First-principles data

Formula; Space group; Case; Theory; Remark; Result
Ti2Ta2Ru3Cu; R3m; (11-20) surface, 4.4 Å film; DFT-PBEsol; -; near-Fermi-level density of states (DOS, window half-width ≈ 0.2 eV) 0.988 states/eV per atom
ordered Zr0.8Ti0.2In; No. 123; -; DFT-HSE06; -; near-Fermi-level density of states (DOS, window half-width ≈ 0.2 eV) 0.532 states/eV per atom
HfPtZn; No. 63; (100)-oriented surface, 4.3 Å thick film; SG4; doubtful; near-Fermi-level density of states (DOS, window half-width ≈ 0.2 eV) 0.704 states/eV per atom
Y3Ni2Si2; No. 71; (010)-oriented surface, 4.1 Å thick film; DFT-HSE06; -; near-Fermi-level density of states (DOS, window half-width ≈ 0.2 eV) 0.692 states/eV per atom
TaCu; No. 129; -; DFT-HSE06; -; "near-Fermi-level density of states (DOS, window half-width ≈ 0.2 eV) 0.609 states/eV per atom; average Fermi velocity 5.597 10⁵ m/s"
BaMg2Au; No. 160; (11-20)-oriented surface, 9.6 Å thick film; r2SCAN+SOC; -; near-Fermi-level density of states (DOS, window half-width ≈ 0.2 eV) 0.739 states/eV per atom
ZrNbMn2; No. 123; -; DFT-r2SCAN; -; "near-Fermi-level density of states (DOS, window half-width ≈ 0.2 eV) 0.630 states/eV per atom; average Fermi velocity 4.564 10⁵ m/s; near-EF spin polarization -47.83 %; maximum spin magnetic moment on a single atom 0.507 Bohr magnetons"
RuCoNi; No. 12; (100)-oriented surface, 5.2 Å thick film; DFT-PBEsol; -; "near-Fermi-level density of states (DOS, window half-width ≈ 0.2 eV) 1.599 states/eV per atom; near-EF spin polarization 8.18 %; maximum spin magnetic moment on a single atom 1.128 Bohr magnetons"